HSEsol run on C4H9N7 (P21/m) finished: calculated Eg (direct) = 6.584 eV
HSE run on Pb2MgSe3 (Immm), +1% biaxial strain in the (001) plane finished: calculated band-gap energy = 1.15 eV
HISS run on ordered W0.5Mo0.5S1.5Se0.5, sheet, +2% in-plane uniaxial strain perpendicular to the shortest lattice vector finished: average electron effective mass = 0.31 mₑ
TM run on La3PtPd8 (R-3m) finished: formation enthalpy = -0.71 eV/atom
vdW-DF3-opt2 run on simple cubic As finished: average DOS within approximately ±0.2 eV of the Fermi level = 0.425 states/eV per atom, mean magnitude of the group velocity on the Fermi surface = 16.32 10⁵ m/s
vdW-DF-C09 run on TaIrCuIn (F-43m) finished: Poisson's ratio (Hill) = 0.419
r²SCAN+rVV10 run on GeSSe (P6_3mc) finished: volumetric mass density = 4.758 g/cc, average nearest-neighbor distance ⟨dNN⟩ = 2.469 Å, a = 3.504 Å, c lattice constant = 12.05 Å, Ge-site bond length averaged over the 6 nearest neighbours = 2.482 Å [measured: GeSSe (α): density 4 g/cm³]
SG4 run on MoRu2RhAl2 (P4mm) finished: formation enthalpy = -0.52 eV/atom